Calculated properties

DFT (PBEsol) run on ZrNb2VN4 (space group Pmm2), W substituting for Nb (site 1 of 2), 1 in 8 finished: substitution energy = 1.69 eV
r2SCAN meta-GGA run on trigonal V3MnGa2C2 (space group P3m1), neutral carbon monovacancy (v_C) (next to 6 V), calculated in a cell of 32 atoms finished: mean outward shift of the defect site's first shell of neighbours = -0.027 Å, largest shift of a host atom = 0.044 Å
SOGGA run on hexagonal Y2NiGe3 (space group P6/mmm), neutral germanium monovacancy (VGe), calculated in a cell of 24 atoms finished: density of states within about 0.4 eV of the Fermi level = 0.488 states/eV per atom
DFT-LDA run on In5P4As (space group C2/m), neutral O interstitial, 30-atom cell finished: density of states within about 0.4 eV of the Fermi level = 0.402 states/eV per atom
HSE06 hybrid DFT run on (10-10) hexagonal GdPdSb surface (space group P6_3mc), 15.8-Å-thick slab finished: net moment = 2.34 μB/atom
r2SCAN meta-GGA run on (010) orthorhombic TiNi5 surface (space group Cmmm), 21.1-Å-thick slab finished: mean distance to the nearest neighbour = 2.464 Å, distance between the film's outermost nuclei = 19.30 Å, shortest distance between two atoms = 2.439 Å
r2SCAN meta-GGA run on cubic Ca3AlO (space group Pm-3m) finished: Poisson's ratio (Hill average) = 0.286
DFT (PBEsol) run on tetragonal Sc2RhZn (space group P4/mmm) finished: bulk modulus = 108 GPa
HISS+SOC run on (11-20) hexagonal SrPdSb surface (space group P-6m2), 9.1-Å-thick slab finished: work function = 4.05 eV
SevenNet-0 (machine-learned potential) run on tetragonal Ti2VGe2 (space group P4/mbm) finished: volume = 15.7 Å³/atom
DFT (PBEsol) run on Ti3RhPt2, (110) surface slab, thickness ≈ 8 Å, indexed as {110} in the underlying tetragonal cell, Ni substituted for the outermost Pt finished: mean distance to the nearest neighbour = 2.558 Å, height between the outermost atoms = 6.064 Å, distance from a replaced site to the nearest atom of the rest of the film = 2.486 Å
HSE06 hybrid DFT run on trigonal InAl5Sb6 (space group P3m1) finished: calculated widest gap near the Fermi level = 1.455 eV, calculated gap between filled and empty levels = 1.455 eV
DFT-LDA run on Cu2Sb-type MnAlGe (space group P4/nmm), As substituting for Al, 1 in 8 (remark: doubtful: it includes the strain energy of another functional's geometry) finished: substitution energy = 1.52 eV
r2SCAN meta-GGA run on (010) monoclinic Co2Pt2NiAl surface (space group C2/m), 3.7-Å-thick slab finished: work function = 4.82 eV
HSE06+D3(BJ) run on monoclinic NbSe2Br2 (space group C2/m), phosphorus on the selenium site (PSe) (site 1 of 2), 1 of 20 replaced (remark: doubtful: it includes the strain energy of another functional's geometry) finished: substitution energy = 0.87 eV
PET-MAD-S 1.6 (machine-learned potential) run on NbMo2 (space group P-3m1) finished: energy of formation = -0.07 eV/atom